Simulation summary

[rev-vdW-DF2] the reaction CH3CC* → CH2CC* + H* on Cu(111) (remark: not checked against measurements): reaction energy with each species adsorbed separately = 0.68 eV